Calculated properties

ωB97M-V/C-PCM//B3LYP-D4 run on aq. reaction producing CH3COOH + Ge(OH)2(GeH3)(OGeH3) from CH3C(O)OOH + Ge(OH)2(GeH3)2, 1 M undissociated species in pure water, implicit solvent only (remark: checked against only a few measurements) finished: free energy of reaction ΔG_r (T = 25 °C) = -375.4 kJ/mol